Computed values

Crystal & System & Method & Remark & Result \\
\hline
otherwise H-covered Si(110) & reaction PH3(g) → PH2* + H* (dissociative adsorption) at two bonded surface atoms (bare Ge and bare Ge), 1.25 nm² cell & HSE06-D3(BJ)//r2SCAN+rVV10 with a ωB97M-V cluster correction & not checked against measurements & reactant adsorption energy (negative if bound) -0.91 eV; reaction energy from separated reactants to product -1.80 eV \\
fluorinated α-Al$_{2}$O$_{3}$(0001), θ(F) = 15.3 nm⁻² & ligand transfer F* + Si(CH3)3(NMe2) → NMe2* + SiF(CH3)3, which hands NMe2 to a top Al atom (originally bonded to 3 O and 3 F), lateral cell area of 1.37 nm² & ωB97M-V//r2SCAN+rVV10 & not checked against measurements & reactant adsorption energy before reaction (negative means binding) -0.54 eV; energy of reaction from isolated reactants to desorbed products, with the surface in its most stable structure found 0.82 eV \\